Simulation summary

compound & symmetry & method & volume per atom [A^3/atom] \\
\hline
La2CuPO2 & P63/mmc & GGA-PBE & 18 \\